DFT results

An atomically thin sheet of B2S2O9 was studied in HSE06, where its calculated widest gap near the Fermi level equals 9.059 eV and its calculated gap between filled and empty levels equals 9.059 eV.
Al3Cu2Sr4 (C2/m, No. 12) was studied in PET-OMat-S (machine-learned potential), where its lowest optical phonon at the zone centre (negative if imaginary) equals 57.31 cm⁻¹.
Within PBEsol+DMFT, Ti3In (P4/mmm) is found to have a largest lasting moment of a d shell in the paramagnet of 0.436 μB, a largest instantaneous moment of a d shell of 1.703 μB and a mass enhancement of the quasiparticles of 1.307.
the Cu2SrSe2 (11-20) surface (P-3m1, No. 164) (8.2 Å thick layer) was studied in HSE06, where its calculated smallest direct gap equals 1.865 eV.
Al12Mo (Im-3, No. 204) was studied in MS2, where its density of states within about 0.4 eV of the Fermi level equals 0.323 states/eV per atom.
Within HSE06, a Ce_Ti center in tetragonal TiPbO3 (P4mm, No. 99) (Ce doping level: 12.5%) is found to have a calculated widest gap near the Fermi level of 2.911 eV and a calculated gap between filled and empty levels of 2.911 eV.
The (10-10) surface of Mg3Y3RhPd2 (P-62m) (6.3 Å film) was studied in optPBE-vdW (remark: doubtful), where its density of states within about 0.2 eV of the Fermi level equals 0.685 states/eV per atom.
Within PBEsol, the AlAgAuY (110) surface (F-43m, No. 216) (7.1 Å thick layer) is found to have a work function of 3.75 eV.